DFT results

crystal	system	functional	remark	result
clean ruthenium (0001) surface	reaction Ru(EtCp)(dmpd) → C14H19Ru* + H* (by C-H scission; Ru(EtCp)(dmpd) = (2,4-dimethylpentadienyl)(ethylcyclopentadienyl)ruthenium) at a full inhibitor layer of acetic acid (bound by AcOH → C2H3O2* + ½ H2; 7.6 per nm²), less one molecule per cell,, at a gas pressure of 10 Pa, in a 1.57 nm² simulation cell	transition-state theory on r2SCAN+rVV10	not checked against measurements; with estimated vibrations	Arrhenius activation energy of the reaction from the adsorbed state (250 °C) 1.44 eV; log10 of the prefactor of the reaction from the adsorbed state in s⁻¹ (250 °C) 14.0; log10 of the rate constant of the reaction from the adsorbed state in s⁻¹ (250 °C) 0.1; log10 of the reaction probability per collision (250 °C) -14.3
3C-silicon carbide	Na dopant on a C site, q = +3, Na relaxed off-site, no electron–phonon scattering, defect density 1e20 cm⁻³	HSE06 (partly with r2SCAN force constants) + T-matrix and Boltzmann transport	the same calculation in r2SCAN missed its lab check on dopants that give free carriers; the defect's scattering is probably a little low; from a small supercell, whose images affect the defect strongly; rough, as an atom is too loosely held to be harmonic	lattice thermal conductivity at 200 K 137 W/(m K); lattice thermal conductivity at 400 K 111 W/(m K); lattice thermal conductivity at 600 K 88.8 W/(m K)